First-principles data

Compound & Space group & Case & Method & Remark & Result \\
\hline
ScW3B4(013) & Amm2, #38 & - & PBEsol & - & γ_surf 3.10 J/m² \\
Ba9BiV5O24 & Cm, #8 & - & HSE06 & - & calculated electronic band gap 4.02 eV \\
IrCuGe2(010) & Pnnm, #58 & - & r2SCAN & on (010), next to Cu and Ir & r2SCAN energy of H2 fragments coadsorbed on neighboring sites 0.11 eV \\
HfZrTiN3 & P3_112, #151 & - & r2SCAN & - & density 8.91 g/cm^3; E_hull (compound itself excluded from the hull) 70 meV atom⁻¹; cohesion energy 7.07 eV per atom; DOS at the Fermi level 0.30 per eV per atom \\
Ta2Co2GaAs & I-42d, #122 & - & r2SCAN & - & density 11.41 g/cm^3; E_hull (compound itself excluded from the hull) 2 meV atom⁻¹; cohesion energy 5.64 eV per atom \\
Cu3HfSe4 & P-43m, #215 & neutral missing Se atom, in the selenium-rich limit & r2SCAN & - & defect formation enthalpy ΔHf 2.07 eV \\
Ag7ZnGa7TcTe4S12 & P1, #1 & - & HSE06 & - & calculated electronic band gap 1.75 eV \\
SrCaZr10Bi2N5 & P-4m2, #115 & - & r2SCAN & - & average volume per atom 19.5 Å^3/atom \\